Computed values

layered LiCoO2 | DFT (r2SCAN) | incompressibility: 164 GPa; vs expt.: bulk modulus 149 GPa
PaSiSe (space group I4/mmm, tetragonal) | DFT (r2SCAN) | incompressibility: 107 GPa
Tl4Ru6O19 (space group R3, rhombohedral) | DFT (r2SCAN) | incompressibility: 70 GPa
Ca4Si3B21 (space group Cmmm) | DFT (r2SCAN) | incompressibility: 130 GPa
In8CAs7S31F (space group P1, triclinic) | r²SCAN+rVV10 | incompressibility: 22 GPa
KAlSi (space group P6_3/mmc, hexagonal) | DFT (r2SCAN) | incompressibility: 36 GPa
La3Bi5O12 (space group I-43m, cubic) | DFT (r2SCAN) | incompressibility: 56 GPa
TiWN2 (space group Imm2) | DFT (r2SCAN) | incompressibility: 354 GPa
KTa8C4Se8 (space group P-3m1, trigonal) | DFT (r2SCAN) | incompressibility: 45 GPa
CoAlO3 (space group R3c) | DFT (r2SCAN) | incompressibility: 265 GPa
Ba5Ag2As2S (space group C2/m, monoclinic) | r²SCAN+rVV10 | incompressibility: 30 GPa
BiSc3Ti5O16 (space group C2/m, monoclinic) | DFT (r2SCAN) | incompressibility: 106 GPa